Simulation summary

We ran r2SCAN+rVV10 on HfO₁.₁₅N₀.₅₆₇ glass (remark: a learned potential made the glass) and found that its density is 10.03 g/cm³, its Young's modulus is 162 GPa, its mean coordination of the cations is 6.12, its mean bond length is 2.133 Å and its formation energy is -3.03 eV/atom.

When Ge₁₀Se₈₀Te₁₀ glass is calculated with r2SCAN+rVV10 (remark: a learned potential made the glass), the density is 4.344 g/cm³, the Young's modulus is 12.1 GPa, the mean coordination is 2.21, the mean bond length is 2.411 Å and the formation energy is 0.0138 eV/atom.

We ran r2SCAN+rVV10 on C glass (3.464 g/cc) (remark: a learned potential made the glass) and found that its Young's modulus is 1010 GPa, its mean coordination is 3.95, its mean bond length is 1.528 Å, its formation energy is 0.580 eV/atom and its pressure is 19 GPa.

We ran r2SCAN+rVV10 on amorphous Sb60Ge10S21Te9 (remark: a learned potential made the glass) and found that its density is 5.389 g/cm³, its Young's modulus is 29.2 GPa, its mean coordination is 2.87, its mean bond length is 2.727 Å and its formation energy is 0.00485 eV/atom.